{"compound": "LuSc5N6", "space_group": "P-3m1", "method": "PET-MAD-S 1.6 (machine-learned potential)", "remark": "without LO-TO splitting", "highest phonon wavenumber at q = 0 (without LO–TO splitting) [cm-1]": 661}
{"compound": "Sr2ScBiO6", "space_group": "I4/m, #87", "method": "DFT-PBEsol", "remark": "without LO-TO splitting", "highest phonon wavenumber at q = 0 (without LO–TO splitting) [cm-1]": 706}